DFT results

[rev-vdW-DF2] interstitial H beneath the Si-terminated (10-11) surface of hexagonal MoSi2, 1.4 H atoms/nm², lowest-energy site within 2.15 Å below the surface: height of H above the clean surface's top atoms = -0.85 Å, distance from H to the nearest Mo = 1.95 Å, distance from H to the nearest Si = 1.98 Å, Bader charge of H = -0.34 e